DFT results

Task: estimate the WC result for ordered TlCl₀.₅I₀.₅ (Amm2, no. 38).
Answer: harmonic mean of the directional hole effective masses 0.349 mₑ